First-principles data

compound  symmetry  system  method  remark  result
β-Si3N4  P63/m  B on Si's site, net spin 1 μB at charge 0 and 0 μB at charge -1  HSE06  -  configuration-coordinate difference ΔQ between the q = 0 and q = -1 equilibrium geometries 1.19 amu^½ Å; maximum displacement of any atom between the q = 0 and q = -1 geometries 0.13 angstrom
transformation of H2O plus SiH2Cl(SiH3) into HCl plus SiH2(OH)(SiH3) under aqueous conditions  -  1 mol dm⁻³ in pure water, undissociated forms, no explicit solvent  LC-ωPBE-D3(BJ)/SMD//B3LYP-D4  checked against only a few measurements  free-energy change ΔG from reactants to products at 25 °C 12.1 kJ mol⁻¹
h-boron nitride  P63/mmc  vacant boron site (Va(B)), at the measured lattice, charge -1, spin 1, about D3h symmetry, nucleus: B with 3 N at 1.43 to 1.45 Å, 3.81 Å from the atom with the most spin, mean of 3 alike  DD-PBE0 on HSE06 geometries  -  isotropic ¹¹B hyperfine coupling constant -0.77 MHz; ¹¹B anisotropic hyperfine constant b (A∥ = a + 2b) 0.28 MHz; e²qQ/h for ¹¹B 3.71 MHz; N↑ − N↓ in the atom's Voronoi cell -0.002 electrons
the gas-phase dissociative ionization e⁻ + MoOCl3 → MoCl3 + O⁺ + 2 e⁻  -  -  r2SCAN-D4//ωB97X-D3(BJ)  not checked against measurements  thermochemical threshold at 0 K 19.99 eV
sublimation Al2(tBu)2(NEtMe)2Cl2(s) → Al2(tBu)2(NEtMe)2Cl2(g)  -  molecular solid crystallizing in P-421c, primitive cell containing 4 formula units  PBE0-D4//rev-vdW-DF2  the same calculation in rev-vdW-DF2 missed its lab check on differences between like compounds  sublimation energy at 0 K without ZPE 104.2 kJ mol⁻¹; ΔH_sub(298 K) estimated as ΔE_static − 2RT 99.3 kJ mol⁻¹; D4 vdW part of the vibrationless sublimation energy 105.8 kJ mol⁻¹
SiO2(101) (α-cristobalite, single SiOH: 4.9 nm⁻²)  -  C atom (in C12H29HfN3; bonded to 2 H, N and C; one of 5 alike) of the adsorbed product of the step O-Hf(NEt2)3* + H → O-Hf(NEt2)2(NEtCHMe)* + H2 (earlier: Hf(NEt2)4 binds at O-H and loses NEt2 as HNEt2), 0.61 nm⁻² coverage  r2SCAN on r2SCAN+rVV10 geometries  the product may have lower forms  ground-state Bader charge of C 0.38 e; Bader atomic charge q(C) in the core-hole final state, hole charge counted -0.73 e; Bader electron gain ΔN of the adsorbate in response to core ionization (overestimates the transferred charge) 0.10; CLS_max − CLS_min for C 1s over like atoms (initial state) 0.18 eV
Cl solute at the fcc Cu Σ7 (321)[-111] STGB  -  substitutional at Cu site, 1.05 solute atoms/nm²  r2SCAN  -  shortest Cl–Cu interatomic distance 2.38 angstrom; Bader charge qB of the Cl impurity -0.59 e; expansion normal to the boundary relative to the clean boundary 0.06 angstrom
InGaZnO4 (amorphous, low density, 5.24 g/cm³)  -  Zn atom (bonded to 4 O; to 5 O without the defect; 3.69 Å from the defect) at interstitial H (charge +1; as a hydroxyl; nearest metals In at 2.4 Å, In at 2.6 Å, Ga at 2.9 Å, Ga at 3.0 Å and Zn at 3.2 Å)  r2SCAN  such values missed their lab check; a learned potential made the glass  C_Q(⁶⁷Zn) 15.3 MHz; quadrupole asymmetry parameter η 0.76
wurtzite gallium(III) nitride  P63mc  arsenic-arsenic pair (As(N)–As(N)), charge-state-specific ground-state geometry  DD-r2SCAN  not checked against measurements  trap level Et − Ev (+1/0) 1.55 eV; d(ET − EV)/dp, +1/0 level 8 meV/GPa; d(EC − ET)/dp, +1/0 level 30 meV/GPa
a-HfO2 slab with 6.7 surface OH per nm²  -  reaction O-[C6H11]* + Hf(NMe2)4 → O-Hf(NMe2)3* + [C6H11]NMe2 (Hf(NMe2)4 = tetrakis(dimethylamido)hafnium) at a full inhibitor layer of 3-hexyne (bound by hexyne + H* → C6H11*; 2.5 per nm²), surface cell area 1.19 nm², p = 10 Pa  transition-state theory on r2SCAN+rVV10  not checked against measurements; an unconfirmed saddle; one patch of a glass that a learned potential made; the separated products may be too high; with estimated vibrations  base-10 logarithm of the per-site net rate in s⁻¹ at 150 °C, assuming no competing reactions -15.0; base-10 logarithm of the per-site net rate in s⁻¹ at 250 °C, assuming no competing reactions -13.3; base-10 logarithm of the per-site net rate in s⁻¹ at 350 °C, assuming no competing reactions -12.2
the reaction 3/2 [RhCl3]2(g) + 17/2 SiH3N(CH3)2(g) → Rh3Si4(s) + 17/2 HN(CH3)2(g) + 9/2 SiCl2(g) + 17/2 H2(g)  -  -  rev-vdW-DF2  this method missed its lab check, putting depositions too far uphill  electronic contribution to the reaction energy -9.34 eV; ΔG at 200 °C with each gas at 1 bar -15.90 eV; ΔG at 300 °C with each gas at 1 bar -17.25 eV; ΔG at 400 °C with each gas at 1 bar -18.60 eV
TaN(100) (cubic, clean, distorted)  -  surface Ta atom (bonded to H and 5 N; 0.6 Å below the adsorbate-free surface's top heavy atom; one of 4 alike) beside reacted SiH4 (split into SiH2 (on N and Ta) and 2 × H (on Ta)), 0.65 nm⁻² coverage  PBEsol ΔSCF on r2SCAN+rVV10 geometries  its lab check passed, but had no case like this; the thin slab distorts; the surface is metastable, as it has a lower form; the slab is probably too thin, so it may be 0.4 eV off; other products may be lower  XPS chemical shift of Ta 4f7/2 from the substrate component -0.39 eV